DFT results

Crystal & Case & Functional & Remark & Result \\
\hline
one Mg atom on substrate-free graphene with a hexagonal six-atom vacancy whose 6 undercoordinated edge atoms are exchanged for O & at its final position after adsorption & r²SCAN+rVV10 & - & QTAIM charge of Mg 0.09 e; Mg magnetic moment (Hirshfeld) 0.00 μB; net spin magnetization 0 μB; d_min(Mg–O) 3.73 angstrom \\
Al2O3/SiO2 on Si(001) & O atom (bonded to 2 Si at 1.63 to 1.65 Å with an angle of 150°; 1.7 Å from the defect's centre; 0.1 Å into the amorphous SiO2 from the Si/SiO2 interface at the channel's lower face) at a Si dangling bond (backed by two Si and one O) (charge 0; spin moment 1 μB; 0.5 Å into the Si from the Si/SiO2 interface at the channel's lower face) in a stack & HSE06 ΔSCF & atoms' shifts narrowly missed their lab check; one small model of the interface; the mean of any spin-split line & EB(O 1s) − mean EB(O 1s, interior of defect-free a-SiO2 on the upper channel face) -1.45 eV \\
gas-phase reaction Hf(CH3O)3Cp + Si(OH)(CH3)(OSiH3)2 → Hf(OSi(CH3)(OSiH3)2)(CH3O)3 + CpH & second reactant: a molecular model of a silanol beside a methyl; surface modeled: a low-k organosilicate & transition-state theory with Eckart tunneling on ωB97M-V//ωB97X-D3(BJ) & not checked against measurements; another of the model's groups binds in the highest saddle, which may lie too low & high-pressure-limit log₁₀(reaction efficiency per collision) at 100 °C -12.0; high-pressure-limit log₁₀(reaction efficiency per collision) at 200 °C -11.4; high-pressure-limit log₁₀(reaction efficiency per collision) at 300 °C -11.0; high-pressure-limit log₁₀(reaction efficiency per collision) at 400 °C -10.7 \\
cubic In2O3 & N_O, zero net charge, N↑ − N↓ = 1 & PBEsol (partly with r²SCAN force constants) + T-matrix and Boltzmann transport & the same calculation in r2SCAN missed its lab check; leaves out scattering by the defect's spin or reorientation & critical defect density nc for a 10% loss of lattice thermal conductivity (LTC) at 300 K 1.4e+20 cm^-3 \\
a-In–Ga–Zn–O with cation ratio In:Ga:Zn = 2:1:2 & O atom (bonded to 1 Ga and 3 Zn; 3.15 Å from the defect) at an O vacancy holding one H (charge -1; as H on metal; the missing O was bonded to 1 In, 1 Ga and 1 Zn; nearest metals Ga at 1.9 Å, Zn at 1.9 Å, In at 2.2 Å, In at 3.5 Å and Ga at 3.5 Å) & HSE06 on r²SCAN geometries & such values missed their lab check; a learned potential made the glass; it may ionize in a larger cell; metals trap two of the electrons, and in HSE06 such forms are almost never as stable as charge +1 & C_Q (e²qQ/h) of ¹⁷O 1.08 MHz \\
vertical heterostructure of bottom MoSe2 (AbA), middle WSe2 (CaC) and top WSe2 (AcA) monolayers & stacking listed bottom to top, anions in uppercase, layers strained to a common in-plane lattice constant & HSE06-D3(BJ) on r²SCAN+rVV10 geometries & not checked against measurements & potential step (top vacuum minus bottom vacuum) 74.1 mV; out-of-plane 2D polarization (positive upward) 0.656 pC/m \\
one Sn atom on free-standing monolayer 1H-MoTe2 with O in place of one Te of the upper face & at the transition state for passing through & r²SCAN+rVV10 & - & height relative to the layer mid-plane (negative below) -1.74 angstrom; QTAIM charge of Sn 0.35 e; Sn magnetic moment (Hirshfeld) 0.01 μB; net spin magnetization 0 μB; d_min(Sn–Te) 2.60 angstrom; d_min(Sn–Mo) 2.82 angstrom \\
rearranged form of bare monoclinic HfO2(001), after replacing 11.4 O per nm² by S & 1.05 nm² surface cell & r²SCAN+rVV10 & a rebuilt layer, which a real surface needn't reach; from a provisional projection & ⟨ICOHP⟩ of S–Hf bonds, added S bound to 3 Hf -3.95 eV; mean S-Hf bond order (ICOBI) for added S bonded to 3 Hf 0.68 \\
clean (110) surface of molybdenum & reaction [C6H6N]* + Mo(NtBu)2(NMe2)2 → NMe2* + [C6H6N]Mo(NtBu)2(NMe2)* (Mo(NtBu)2(NMe2)2 = bis(tert-butylimido)bis(dimethylamido)molybdenum) at a full inhibitor layer of aniline (bound by aniline → C6H6N* + ½ H2; 2.6 per nm²), less one molecule per cell,, supercell area 1.54 nm², p_gas = 10 Pa & transition-state theory on rev-vdW-DF2//r²SCAN+rVV10 & not checked against measurements; an unconfirmed saddle; with estimated vibrations & Arrhenius activation energy Ea with the adsorbed state as initial state, T = 250 °C 0.13 eV; log k (base 10, k in s⁻¹) for the surface reaction from the adsorbed state at 250 °C 8.2; log10 of the back-reaction rate constant in s⁻¹ at 250 °C 4.7; log10 of the site-normalised forward rate (s⁻¹) at 250 °C, reverse step neglected 0.3 \\
CH3C(C)CHC(C)CH(ads) → CH3C(C)CHC(C)C(ads) + H(ads) on the Ru(0001) surface & - & rev-vdW-DF2 & not checked against measurements & reaction energy for separately adsorbed reactants and products -0.01 eV \\
hydroxylated α-Al2O3(0001) surface (15.3 bridging OH nm⁻²) & reaction O-SiMe3* + ZnEt2 → O-ZnEt* + SiMe3Et (inhibitor's displacement; following O-H* + SiMe3(NMe2) → O-SiMe3* + HNMe2; the grafted Si is bonded to one O of the surface), 1.37 nm² surface cell & r²SCAN+rVV10 & - & d_Zn-O (new bond, final state) 1.86 angstrom \\
an O vacancy near the interface of monoclinic HfO2(001) on amorphous SiO2 & 0.6 Å into the amorphous SiO2 from interface 2, at a site bonded to 1 Hf + 1 Si & r²SCAN & one site in one model; a metastable level in HSE06; the same calculation in HSE06 missed its lab check & CTL (+1/0) relative to the m-HfO2 VBM 2.42 eV \\
CH adlayer on Si-terminated CoSi2(111) & surface cell area 1.12 nm² & rev-vdW-DF2 & not checked against measurements; the surface itself rearranges & integral formation energy per adsorbate at 8.1 nm⁻², CH4(g)/H2(g) references 1.55 eV; integral formation energy per adsorbate at 9.9 nm⁻², CH4(g)/H2(g) references 1.57 eV; integral formation energy per adsorbate at 10.8 nm⁻², CH4(g)/H2(g) references 1.59 eV \\
tetragonal RuTa & r2SCAN-relaxed structure & PBEsol + Boltzmann transport with a constant relaxation time & the same calculation in r2SCAN missed its lab check on Hall coefficients for a constant mean free path; the lattice has imaginary phonons at 295 K in one or more functionals; the mean Hall coefficient's sign depends on the scattering that is assumed & ordinary RH at 295 K (H ∥ a, low-field limit, negative if electron-like) 0.240 ×10⁻¹⁰ m³/C; low-field ordinary Hall coefficient RH at 295 K for B ∥ c 0.387 ×10⁻¹⁰ m³/C; direction-averaged initial slope dρ_H/dB of the ordinary Hall resistivity at 295 K (negative if electron-like) 0.289 ×10⁻¹⁰ m³/C \\
adsorbate-free GaP(110) & reaction Zn (adatom) + Ga (top layer) → Zn (top layer) + Ga (adatom) (an adatom's exchange into the top layer), 1.25 nm² surface cell & HSE06-D3(BJ)//r²SCAN+rVV10 & not checked against measurements & reaction energy, E(products) − E(reactants) 0.19 eV; reaction energy for forming the product at the most favourable site found -0.26 eV \\
the reaction Nb(N(CH3)2)2* → Nb(CH3NCH2)(N(CH3)2)* + H* on Si-terminated NbSi2(10-12) & - & harmonic transition-state theory on RPBE//rev-vdW-DF2 & - & base-10 logarithm of the forward reaction rate constant in s⁻¹ at 200 °C 3.3; base-10 logarithm of the forward reaction rate constant in s⁻¹ at 300 °C 5.2; base-10 logarithm of the forward reaction rate constant in s⁻¹ at 400 °C 6.5; log10 of the reverse rate constant in s⁻¹ at 300 °C, per site at unit coverages 5.2 \\
OH-terminated amorphous SiO2 (4.1 OH nm⁻²) & MoO2Cl2 adsorbed on a full inhibitor layer of pinacolborane (bound by HBpin + H* → BC6H12O2* + H2; 2.8 per nm²), less one molecule per cell,, 1.45 nm² supercell & optB88-vdW//r²SCAN+rVV10 & not checked against measurements; one patch of a glass that a learned potential made; the slab has a lower form & molecular E_ads, negative for exothermic adsorption -0.78 eV \\
gas-phase reaction Hf(CH3)2Cp2 + SiCl(OSiH3)3 → Hf(CH3)Cp2Cl + Si(CH3)(OSiH3)3 & second reactant: a molecular model of a chloride; surface modeled: silica & ωB97X-D3(BJ) & - & Hf–C bond distance (reacting bond, first reactant) 2.25 angstrom; MBO(Hf–C) for the reacting bond in the first reactant 1.07; Hirshfeld charge of Hf in the first reactant 0.53 e; length of the reacting Si–Cl bond in the second reactant 2.06 angstrom; second-reactant Mayer bond order for the Si–Cl bond that undergoes reaction 1.12; Hirshfeld charge of the reacting Si atom in the second reactant 0.57 e \\
electron-induced heterolytic cleavage GeFI2 → GeFI⁺ + I⁻ in the gas phase & - & r²SCAN-D4//ωB97X-D3(BJ) & not checked against measurements & thermochemical reaction threshold ΔE(0 K) 7.48 eV \\
the aqueous conversion of [B(C2O4)(OH)(H2O)] (tetrahedral, singlet, ligand bound by 2 carboxyl O) to [B(C2HO4)(OH)2(H2O)] (tetrahedral, singlet, ligand bound by 1 carboxyl O, protonated at carboxyl O) & balanced by liquid water; ligand, in any protonation state: oxalate & ωB97M-V/SMD//B3LYP-D4 with no outer waters & not checked against measurements & change in standard Gibbs free energy at 25 °C 33.3 kJ mol⁻¹ \\
polar orthorhombic Hf0.5Zr0.5O2 (space group 29) with cation-site Gd at 6.25% and compensating O vacancies on 1.56% of the O sublattice & (111) film, -1% biaxial strain, one Hf15Zr15Gd2O63 SQS & r²SCAN+rVV10 & not checked against measurements & average low-frequency dielectric constant at constant strain 22.4; κ along the surface normal of the film (static, fixed strain) 22.8; average ion-clamped dielectric constant ε∞ 4.84; static dielectric constant along the long a axis at fixed strain 19.5; ε22^S (static) 23.5; static dielectric constant along the polar c axis at fixed strain 24.3 \\
bilayer of a-La2O3 on top of a-HfO2 & Hf atom (bonded to 6 O at 1.96 to 2.42 Å; 0.4 Å into the amorphous La2O3 from the interface) in a stack & HSE06 & one small model of the interface & IAO-derived net atomic charge q(Hf) in the ground state 1.47 e \\
AlN(10-10), with one NH2 on each top Al and one H on each top N & surface N atom (bonded to 3 Al, and to Al of the adsorbate; 1.7 Å below the adsorbate-free surface's top heavy atom) beside the adsorbed product of the step N-H* + AlMe3 → N-AlMe2* + CH4, coverage 1.08 per nm² & r²SCAN on r²SCAN+rVV10 geometries & the product may have lower forms & ground-state Bader charge of N -2.41 e; Bader atomic charge q(N) in the core-hole final state, hole charge counted -1.78 e \\
InGaZnO4 (amorphous, low density, 4.75 g/cm³) & In atom (bonded to 5 O; 2.51 Å from the defect) at interstitial H (charge -1; as a hydroxyl; nearest metals In at 2.5 Å, Zn at 2.5 Å, In at 2.8 Å, Ga at 2.9 Å and In at 3.0 Å) & LAK on r²SCAN geometries & such values missed their lab check, which had only other elements; a learned potential made the glass; metals trap two of the electrons, and in HSE06 such forms are almost never as stable as charge +1 & C_Q(¹¹⁵In) 185 MHz \\
gaseous IrF3(NH2)⁻ & triplet, anion of: amidotrifluoroiridium & ωB97M-V//ωB97X-D3(BJ) & the singlet is spin-contaminated, so the true gap may differ much & singlet–triplet electronic energy gap (ES − ET) 0.26 eV \\
amorphous InZnO_x (In/Zn = 1/2) & O atom (bonded to 2 In and 1 Zn; 3.61 Å from the defect) at an O vacancy holding one H (charge -1; as H on metal; the missing O was bonded to 4 In; nearest metals In at 1.9 Å, In at 2.2 Å, In at 2.3 Å, In at 2.7 Å and Zn at 2.9 Å) & LAK on r²SCAN geometries & such values missed their lab check; a learned potential made the glass; it may ionize in a larger cell; metals trap two of the electrons, and in HSE06 such forms are almost never as stable as charge +1; the sign means little, as η is near 1 & C_Q (e²qQ/h) of ¹⁷O 4.27 MHz \\
β-Ga2O3 & Ni_Ga, charge -1, spin 1, on the Ga site with 6 O at a mean 2.00 Å, about Cs symmetry, nucleus: Ga with 6 O at 1.90 to 2.12 Å, 3.02 Å from the atom with the most spin, mean of 2 alike & HSE06 & - & nuclear quadrupole coupling constant (NQCC) of gallium-69 -8.15 MHz; asymmetry parameter of the electric-field-gradient (EFG) tensor 0.34; net spin within the atom's Voronoi cell 0.000 electrons; s-orbital spin population in the atom's PAW sphere -0.001 electrons \\
*N2H4 + *Br → *NH2NH + *HBr on W(110) & - & harmonic transition-state theory on rev-vdW-DF2 & this method missed its lab check on barriers; a lower path, on which other bonds change too, may exist & log10(kf/s⁻¹) at 200 °C, per site at unit coverages -8.0; log10(kf/s⁻¹) at 300 °C, per site at unit coverages -4.1; log10(kf/s⁻¹) at 400 °C, per site at unit coverages -1.4; log10 of the reverse rate constant in s⁻¹ at 300 °C, per site at unit coverages 4.2 \\
Si–N bond-breaking reaction between NH2O⁻ and a cluster mimicking silicon nitride (Si(NHSiH3)3-NH2) under aqueous conditions & 1 M etchant, 3 more waters treated explicitly, associative channel & LC-ωPBE-D3(BJ)/SMD//B3LYP-D4 & this method missed its lab check & Gibbs energy of the third reaction intermediate (adduct) minus the summed Gibbs energies of the individual reactants at 25 °C 40.5 kJ mol⁻¹; free energy of the Si–N bond-breaking transition state TS4 relative to the isolated reactants at 25 °C 44.9 kJ mol⁻¹; Gibbs free energy of the product complex relative to the separated reactants at 25 °C -25.2 kJ mol⁻¹ \\
gas-phase reaction SiCl3(NHiPr) → SiCl3 + NHiPr & - & a collision-limit estimate on ωB97M(2)//PBE0-D3(BJ) & not checked against measurements & upper-bound log10 k(p→∞) at 200 °C, with k in s⁻¹ -29.6; upper-bound log10 k(p→∞) at 300 °C, with k in s⁻¹ -20.9; upper-bound log10 k(p→∞) at 400 °C, with k in s⁻¹ -14.8 \\
clean 2-layer Ge/Si(001)-2×1 & neutral Sn atom on Si's site, 2.36 nm² surface cell & rev-vdW-DF2//r²SCAN+rVV10 & r2SCAN+rVV10 missed its lab check; includes a rearrangement of the surface & E(layer 3, under a dimer row) − E(layer 9) -0.37 eV \\
one Cs atom on a free-standing trigonal-prismatic (1H) MoSe2 monolayer missing one Se atom from its upper face & adsorbed from below & r²SCAN+rVV10 & - & QTAIM charge of Cs 0.89 e; Cs magnetic moment (Hirshfeld) 0.00 μB; net spin magnetization 1 μB; d_min(Cs–Se) 3.49 angstrom \\